Calculated properties

orthorhombic GdAcO3 (No. 62) | r2SCAN | mean atomic volume: 16.5 Å³ per atom
trigonal TlGaPaCl6 (No. 163) | r²SCAN+rVV10 | mean atomic volume: 32.9 Å³ per atom
LaRu2Zn3 (P6/mmm) | r2SCAN | mean atomic volume: 17.1 Å³ per atom
trigonal AcNiRhO6 (No. 149) | r²SCAN+U | mean atomic volume: 13.1 Å³ per atom
orthorhombic MgAl4 (No. 71) | r2SCAN | mean atomic volume: 17.1 Å³ per atom
orthorhombic Ba5In2 (No. 72) | r2SCAN | mean atomic volume: 46.0 Å³ per atom
monoclinic CsTlCuCl4 (No. 11) | r²SCAN+U+rVV10 | mean atomic volume: 29.1 Å³ per atom
monoclinic RbPbYO3 (No. 11) | r²SCAN+rVV10 | mean atomic volume: 18.1 Å³ per atom
rhombohedral Sr2Al3Si (No. 166) | r2SCAN | mean atomic volume: 22.4 Å³ per atom
tetragonal Fe8As (No. 139) | r2SCAN | mean atomic volume: 12.2 Å³ per atom
hexagonal SrIr3Al2 (No. 191) | r2SCAN | mean atomic volume: 17.6 Å³ per atom
TaRhSn (F-43m) | r2SCAN | mean atomic volume: 19.4 Å³ per atom
orthorhombic Rb3LiSe2 (No. 72) | r²SCAN+rVV10 | mean atomic volume: 33.5 Å³ per atom
LiPd6Be5 (Immm) | r2SCAN | mean atomic volume: 11.2 Å³ per atom
Tl2CdInCl5 (Immm) | r²SCAN+rVV10 | mean atomic volume: 30.4 Å³ per atom
monoclinic CsAgPuBr5 (No. 15) | r²SCAN+rVV10 | mean atomic volume: 37.1 Å³ per atom
rhombohedral KBe2ScCl8 (No. 148) | r²SCAN+rVV10 | mean atomic volume: 22.6 Å³ per atom
monoclinic KBr2Cl6 (No. 15) | r²SCAN+rVV10 | mean atomic volume: 28.6 Å³ per atom
orthorhombic RbHgScTe3 (No. 63) | r²SCAN+rVV10 | mean atomic volume: 33.0 Å³ per atom
monoclinic CaLaCrWO6 (No. 7) | r²SCAN+U | mean atomic volume: 12.0 Å³ per atom
Ca2ZnBiN (P4/mmm) | r2SCAN | mean atomic volume: 20.6 Å³ per atom
monoclinic La6Ir2Se3S (No. 12) | r²SCAN+rVV10 | mean atomic volume: 27.6 Å³ per atom
Cs3PrAc2O6 (C2/m) | r2SCAN | mean atomic volume: 22.2 Å³ per atom
orthorhombic BaSr2PbCl8 (No. 47) | r²SCAN+rVV10 | mean atomic volume: 29.1 Å³ per atom